Computed values

aqueous [CoCl4]²⁻, tetrahedral, quartet / ωB97M-V/SMD//B3LYP-D4 with no outer waters / cobalt–chlorine Wiberg bond order (WBO) 0.31